| Formula | Theory | Density [g/cm³] | Energy above competing phases [meV/atom] | Cohesive energy [eV/atom] | States at Fermi level [per eV per atom] |
|---|---|---|---|---|---|
| rock-salt lutetium monoselenide | r2SCAN+rVV10 | 9.70 | 31 | 5.44 | 0.45 |